crystal & symmetry & theory & R(450 nm) [%] & R(550 nm) [%] & R(633 nm) [%] & R(650 nm) [%] \\
\hline
Cu5Zn & C2/m & r2SCAN meta-GGA & 57 & 69 & 83 & 86 \\
ScY2Se3 & Immm, no. 71 & r2SCAN meta-GGA & 12 & 53 & 66 & 68 \\
NbTi2As2 & P4/mbm, no. 127 & r2SCAN meta-GGA & 46 & 50 & 52 & 52 \\
PtNi2Hf & Cmcm, no. 63 & r2SCAN meta-GGA & 58 & 59 & 59 & 59 \\
InSn3Se4 & P4/mmm & r2SCAN+rVV10 & 61 & 59 & 54 & 54 \\
Ag6CuMg5 & Immm, no. 71 & r2SCAN meta-GGA & 76 & 63 & 73 & 76 \\
Sn5In2Ir5 & I4mm, no. 107 & r2SCAN meta-GGA & 45 & 44 & 44 & 44 \\
Rh2TiY & P4/mmm, no. 123 & r2SCAN meta-GGA & 46 & 51 & 47 & 48 \\
Cu2MgCaGe2 & P-3m1, no. 164 & r2SCAN meta-GGA & 42 & 36 & 34 & 39 \\
In2Mg4Ba & R-3m, no. 166 & r2SCAN meta-GGA & 64 & 64 & 62 & 62 \\
Zn2HfLa & P4/mmm, no. 123 & r2SCAN meta-GGA & 59 & 52 & 53 & 54 \\
Mg2CuGa6 & C2/m & r2SCAN meta-GGA & 77 & 78 & 79 & 80 \\
Sr2Zn4Ge3Bi & P-4m2, no. 115 & r2SCAN meta-GGA & 57 & 51 & 51 & 50 \\
PtMg3 & P63/mmc, no. 194 & r2SCAN meta-GGA & 59 & 58 & 58 & 60 \\
AlGaCa & C2/m, no. 12 & r2SCAN meta-GGA & 62 & 59 & 56 & 56 \\
CuFe2MnN & P4/mmm, no. 123 & r2SCAN meta-GGA & 40 & 48 & 50 & 50 \\
Pd2MgLa2 & P4/mbm, no. 127 & r2SCAN meta-GGA & 45 & 50 & 55 & 58 \\
Ga4Pt3 & C2/m, no. 12 & r2SCAN meta-GGA & 56 & 52 & 52 & 51 \\
HfNi2Ge & P63/mmc, no. 194 & r2SCAN meta-GGA & 41 & 45 & 43 & 41 \\
Zn9Mg2Ca & R-3m, no. 166 & r2SCAN meta-GGA & 74 & 73 & 69 & 68 \\
IrMgLa & Pnma, no. 62 & r2SCAN meta-GGA & 52 & 53 & 51 & 51 \\
InLa3Se2 & Immm, no. 71 & r2SCAN+rVV10 & 30 & 35 & 42 & 43 \\
Bi4Pt3 & C2/m, no. 12 & r2SCAN+rVV10 & 58 & 65 & 68 & 69 \\
titanium monotelluride & I41md, no. 109 & r2SCAN meta-GGA & 49 & 44 & 40 & 41 \\